First-principles data

| Compound | Space group | Method | Formation energy [eV per atom] |
|---|---|---|---|
| CaAu2Zn5 | Immm | r2SCAN | -0.34 |